First-principles data

6-atom aluminum nucleus on α-cristobalite SiO2(101) bearing 4.9 single (non-geminal) silanols per nm² | r2SCAN+rVV10 (remark: this method missed its lab check; reactions weren't searched for, so a lower one may exist) | energy of the surface-bond-breaking configuration relative to the lowest-energy intact configuration -1.25 eV
gas-phase dissociative ionization e⁻ + IrCp(thf) → Ir(thf) + Cp⁺ + 2 e⁻, thf: tetrahydrofuran | PBE0-D3(BJ)//ωB97X-D3(BJ) (remark: not checked against measurements; includes a large, rough spin-orbit shift; a ground state's spin is unsure) | thermodynamic threshold (T = 0 K) 11.82 eV